Q: What does RPBE//r2SCAN+rVV10 give for the reaction Hf(NMe2)2* + Cl* + HNMe2(g) → Hf(NMe2)3* + HCl(g) at a top Hf atom (originally bonded to 4 O and 3 Cl) on chlorinated m-HfO2(-111) with 9.2 Cl/nm² (in-plane supercell area: 1.31 nm2) (remark: not checked against measurements; includes the strain of a crowded layer; may include a rearrangement of the surface)?
A: The reaction energy of the ligand's uptake is 0.61 eV.